Calculated properties

Formula & System & Functional & Remark & Solute segregation energy to the lowest-energy site from a substitutional site in bulk Si (negative if bound) [eV] \\
\hline
B substituting for Si at the Σ3 (111)[1-10] symmetric tilt grain boundary in diamond-cubic Si & q = -1, 1 solute atom per 1.16 nm² & DD-PBE0 & not checked against measurements; no finite-size charge correction & 0.01 \\